DFT results

Calculations on dangling bond on a silicon atom with two Si and one O nearest neighbors, in the vicinity of the HfO$_2$/Si(001) interface (0.4 Å into the Si from interface 1, the upper (001) face of Si against HfO2, total charge 0, reaction: Si• + H2 → Si-H + H) with HISS (remark: one path at one site in one model; the released atom ends up bonded, not free; an end point may not be fully relaxed; the same calculation in HSE06 missed its lab check) yield an E$_{IS}$ relative to neutral DB + H$_2$(g) of 0.20 eV and a total-energy change from separated reactants to separated products of 0.85 eV.

With LC-ωPBE, we obtain for a Ge dangling bond (backed by two Ge and one O) near the interface of Al2O3 on Ge(001) (0.3 Å into the Ge from interface 2, the lower (001) face of Ge against Al2O3, total charge 0, reaction: Ge• + H2 → Ge-H + H) (remark: one path at one site in one model; the released atom ends up bonded, not free; an end point may not be fully relaxed; the path dips below its start; not checked against measurements) an E$_{IS}$ relative to neutral DB + H$_2$(g) of 0.24 eV.

Calculations on an N dangling bond (backed by three Ga) near the interface of Si$_3$N$_4$ on GaN(1$\bar{1}$00) (1.0 Å into the GaN from interface 2, total charge 0, reaction: N• + H2 → N-H + H) with RPBE (remark: one path at one site in one model; the start was held apart, and is no minimum; not checked against measurements) yield an E$_{IS}$ relative to neutral DB + H$_2$(g) of 1.40 eV.

With LC-ωPBE, we obtain for a Ge dangling bond (backed by two Si and one Ge) near the interface of SiO2 on relaxed Si0.75Ge0.25(001) (1.4 Å into the Si0.75Ge0.25 from interface 1, total charge 0, reaction: Ge• + H2 → Ge-H + H) (remark: one path at one site in one model; the released atom ends up bonded, not free; an end point may not be fully relaxed; the reactants have a lower arrangement; the same calculation in HSE06 missed its lab check) an E$_{IS}$ relative to neutral DB + H$_2$(g) of 0.31 eV.

Calculations on a •N=Si2 center near the interface of Si$_3$N$_4$ on Si(001) (0.4 Å into the Si from interface 1, total charge 0, reaction: N• + H2 → N-H + H) with DFT-HSE06 (remark: one path at one site in one model; the released atom ends up bonded, not free; the reactants have a lower arrangement; not checked against measurements) yield an E$_{IS}$ relative to neutral DB + H$_2$(g) of 0.76 eV.

Calculations on a C dangling bond (backed by three C) near the interface of SiO2 on diamond(111) (0.8 Å into the diamond from interface 2, total charge 0, reaction: C• + H2 → C-H + H) with DFT-r2SCAN (remark: one path at one site in one model; not checked against measurements) yield an E$_{IS}$ relative to neutral DB + H$_2$(g) of 0.68 eV, a transition-state energy relative to the isolated neutral dangling bond and gas-phase H$_2$ of 0.75 eV, an energy of the reaction-path end point relative to the neutral dangling bond and H$_2$ at infinite separation of 0.50 eV and a total-energy change from separated reactants to separated products of 0.22 eV.

With DFT-r2SCAN, we obtain for dangling bond on a silicon atom with two Si and one O nearest neighbors, in the vicinity of the HfSiO$_4$/Si(001) interface (0.7 Å into the Si from interface 1, the upper (001) face of Si against HfSiO4, total charge 0, reaction: Si• + H2 → Si-H + H) (remark: one path at one site in one model; the released atom ends up bonded, not free; the same calculation in HSE06 missed its lab check) an E$_{IS}$ relative to neutral DB + H$_2$(g) of 0.13 eV, a transition-state energy relative to the isolated neutral dangling bond and gas-phase H$_2$ of 0.76 eV and a total-energy change from separated reactants to separated products of 1.10 eV.

Calculations on a Ge3≡Ge• dangling bond near the GeO$_2$/Ge(001) interface (1.5 Å into the Ge from interface 2, total charge 0, reaction: Ge• + H2 → Ge-H + H) with LC-ωPBE (remark: one path at one site in one model; the released atom ends up bonded, not free; not checked against measurements) yield an E$_{IS}$ relative to neutral DB + H$_2$(g) of 0.34 eV and a total-energy change from separated reactants to separated products of 1.41 eV.

Calculations on a two-Si-backed N dangling-bond trap near Si$_3$N$_4$ on polar-face Al$_{0.25}$Ga$_{0.75}$N (1.8 Å into the amorphous Si3N4 from interface 2, the N face, (000-1), of Al0.25Ga0.75N against Si3N4, total charge 0, reaction: among the atoms of N• + H2, a step that breaks N-H and N-H and forms N-Si, N-H and Si-H) with DFT-r2SCAN (remark: one path at one site in one model; not checked against measurements) yield an E$_{IS}$ relative to neutral DB + H$_2$(g) of -2.02 eV and a total-energy change from separated reactants to separated products of 0.01 eV.

With RPBE, we obtain for a Si dangling bond with two Ge back bonds and one O back bond near the interface between a HfO$_2$/SiO$_2$ stack and Si$_{0.75}$Ge$_{0.25}$(001) strained to the Si lattice constant (0.4 Å into the Si0.75Ge0.25 from interface 4, the lower (001) face of Si0.75Ge0.25 against SiO2, total charge 0, reaction: Si• + H2 → Si-H + H) (remark: one path at one site in one model; the released atom ends up bonded, not free; the same calculation in HSE06 missed its lab check) an E$_{IS}$ relative to neutral DB + H$_2$(g) of 0.08 eV, a transition-state energy relative to the isolated neutral dangling bond and gas-phase H$_2$ of 1.13 eV and a total-energy change from separated reactants to separated products of 1.10 eV.

Calculations on an N dangling bond (backed by three Ga) near the interface of HfO$_2$ on GaN(0001) (1.1 Å into the GaN from interface 2, the N face, (000-1), of GaN against HfO2, total charge 0, reaction: N• + H2 → N-H + H) with LC-ωPBE (remark: one path at one site in one model; the released atom ends up bonded, not free; may include a change elsewhere in the stack; the start is hardly a minimum; not checked against measurements) yield an E$_{IS}$ relative to neutral DB + H$_2$(g) of 0.75 eV.

With DFT-r2SCAN, we obtain for the •Si≡C3 defect near the SiO$_2$/4H-SiC(11$\bar{2}$0) interface (0.8 Å into the 4H-SiC from interface 1, total charge 0, reaction: Si• + H2 → Si-H + H) (remark: one path at one site in one model; the same calculation in HSE06 missed its lab check) an E$_{IS}$ relative to neutral DB + H$_2$(g) of 0.06 eV, a transition-state energy relative to the isolated neutral dangling bond and gas-phase H$_2$ of 0.73 eV and a total-energy change from separated reactants to separated products of 0.77 eV.